First-principles data

According to PBEsol, Hf$_3$SbN (Pm-3m) has a formation energy per atom of -0.79 eV per atom. At the r²SCAN level, In$_4$BaAs$_2$ (R-3m) shows a formation energy per atom of -0.29 eV per atom. At the PBEsol level, VPdSi (Pnma) shows a formation energy per atom of -0.55 eV per atom. At the r²SCAN level, LaYCu$_2$Si$_2$ (P-3m1) shows a formation energy per atom of -0.72 eV per atom.